Calculated properties

When Cu3AlIn2O6 (C2/m) is calculated with PBE+D3 (remark: doubtful), the reciprocal of the direction-averaged inverse hole effective mass is 2.678 mₑ.

When SnPtS4 (P2/m, monoclinic) is calculated with GLLB-SC, the reciprocal of the direction-averaged inverse hole effective mass is 0.520 mₑ.

We ran DFT-LDA on a sheet of HfSSe (P3m1) (2 layers) and found that its reciprocal of the direction-averaged inverse hole effective mass is 0.187 mₑ.

We ran GLLB-SC on a 2D form of ordered Hf0.75Zr0.25Se1.25S0.75 and found that its reciprocal of the direction-averaged inverse hole effective mass is 0.235 mₑ.

When HfGeSi2N4O2 (P1, triclinic) is calculated with GGA-PBE, the reciprocal of the direction-averaged inverse hole effective mass is 1.570 mₑ and the GeSiN2O–HfSiN2O mixing energy (Cm endmembers as reference) is 25.16 meV atom⁻¹.

When ordered Sn0.2Ge0.8Se0.4Te0.6 (Cm, monoclinic) is calculated with DFT-LDA (remark: doubtful: the gap is so narrow that the bands may be inverted), the reciprocal of the direction-averaged inverse hole effective mass is 0.111 mₑ.

We ran GGA-PBE on ordered Zn0.5Cd0.5Al2O4 (F-43m, cubic) (remark: doubtful) and found that its reciprocal of the direction-averaged inverse hole effective mass is 0.884 mₑ.

When ordered Ga0.6Al0.4As0.2Sb0.8 (Cm, monoclinic) is calculated with GGA-PBEsol, the reciprocal of the direction-averaged inverse hole effective mass is 0.091 mₑ, the Hill-averaged shear modulus G_H is 31.98 GPa, the Hill Young's modulus E_H is 80.51 GPa, the VRH Poisson's ratio is 0.259 and the Vickers hardness H_V from an empirical formula is 4.828 GPa.

We ran r²SCAN on ordered PbS0.5Te0.25Se0.25 (Fmm2, orthorhombic) (remark: doubtful) and found that its reciprocal of the direction-averaged inverse hole effective mass is 0.146 mₑ.

When ordered Mg0.5Hg0.5S (P-4m2, tetragonal) is calculated with PBEsol+D3(BJ), the reciprocal of the direction-averaged inverse hole effective mass is 0.372 mₑ.

We ran DFT-LDA on KRbHfCl6 (F-43m, cubic) (remark: doubtful) and found that its reciprocal of the direction-averaged inverse hole effective mass is 1.753 mₑ.

We ran rev-vdW-DF2 on ordered BiSb3Se0.5S5.5 (Pm, monoclinic) (remark: doubtful: the gap is so narrow that the bands may be inverted) and found that its reciprocal of the direction-averaged inverse hole effective mass is 0.404 mₑ.

When a 2D form of Sn2PtS3Se3 (Cm, monoclinic) (2-layer) is calculated with GGA-PBE, the reciprocal of the direction-averaged inverse hole effective mass is 0.405 mₑ.

We ran PBE+D3(BJ) on a 2D form of ordered Hf0.5Ti0.5S2 (P2/m, monoclinic) (2-layer) and found that its reciprocal of the direction-averaged inverse hole effective mass is 0.210 mₑ.

We ran PBEsol+D3(BJ) on MgGeBr6 (R3, rhombohedral) (remark: doubtful) and found that its reciprocal of the direction-averaged inverse hole effective mass is 1.438 mₑ.

We ran PBE+U on Mg3Zn2O5 (C2/m) (remark: doubtful) and found that its reciprocal of the direction-averaged inverse hole effective mass is 1.253 mₑ.

We ran DFT-LDA on InAlO3 (R32) (remark: doubtful) and found that its reciprocal of the direction-averaged inverse hole effective mass is 1.809 mₑ.

When ordered SnS1.5Se0.5 (C2/m, monoclinic) is calculated with DFT-LDA, the reciprocal of the direction-averaged inverse hole effective mass is 0.435 mₑ.

We ran r²SCAN on CsTlClI (P4mm, tetragonal) (remark: doubtful) and found that its reciprocal of the direction-averaged inverse hole effective mass is 0.495 mₑ.

We ran r²SCAN on Sn3Si2GeO12 (P2, monoclinic) (remark: doubtful) and found that its reciprocal of the direction-averaged inverse hole effective mass is 3.173 mₑ.

When ordered BaSc2Hf0.5Zr0.5O6 (Pm, monoclinic) is calculated with GGA-PBEsol (remark: doubtful), the reciprocal of the direction-averaged inverse hole effective mass is 1.540 mₑ.

We ran DFT-LDA on a sheet of Bi2InSbS2Te4 (Pm) (1 layer) and found that its reciprocal of the direction-averaged inverse hole effective mass is 0.639 mₑ.

When Sr2CdSi2O7 (P-42_1m, tetragonal) is calculated with RPBE, the reciprocal of the direction-averaged inverse hole effective mass is 2.724 mₑ.

We ran DFT-LDA on ZrNBr (Pmmn) and found that its reciprocal of the direction-averaged inverse hole effective mass is 0.630 mₑ.

We ran GGA-PBE on Al6Sb5P (Cm, monoclinic) and found that its reciprocal of the direction-averaged inverse hole effective mass is 0.196 mₑ, its Hill-averaged shear modulus G_H is 31.00 GPa, its Hill Young's modulus E_H is 77.95 GPa, its Γ-point frequency of the computational cell's topmost phonon branch is 368.6 1/cm, its AlP–AlSb mixing energy (F-43m endmembers as reference) is 26.71 meV atom⁻¹ and its VRH Poisson's ratio is 0.257.

We ran optB88-vdW on GaAlPN (I2_12_12_1, orthorhombic) and found that its reciprocal of the direction-averaged inverse hole effective mass is 1.623 mₑ.

When In2GaAlO6 (Cm) is calculated with GGA-PBE (remark: doubtful), the reciprocal of the direction-averaged inverse hole effective mass is 0.810 mₑ.

We ran GLLB-SC on a 2D form of ordered Sn0.5Ge0.5S0.5Se0.5 (Pmc2_1, orthorhombic) (3-layer) and found that its reciprocal of the direction-averaged inverse hole effective mass is 0.327 mₑ.

We ran DFT-LDA on InScGaAlO6 (R3, rhombohedral) (remark: doubtful) and found that its reciprocal of the direction-averaged inverse hole effective mass is 2.037 mₑ.

We ran GGA-PBEsol on InAl4BN6 (Cm, monoclinic) (remark: doubtful) and found that its reciprocal of the direction-averaged inverse hole effective mass is 1.372 mₑ.

When RbK2B2Ta3O12 (Amm2, orthorhombic) is calculated with mBJ (remark: doubtful), the reciprocal of the direction-averaged inverse hole effective mass is 3.528 mₑ.

We ran DFT-LDA on a sheet of CdPSe3 (R-3) (1 layer) and found that its reciprocal of the direction-averaged inverse hole effective mass is 0.506 mₑ.